DFT results

A (101)-oriented surface of tetragonal ZnIr5Ta4 (P4/mmm) (11.4 Å film) was studied in PBEsol, where its workfunction equals 4.41 eV.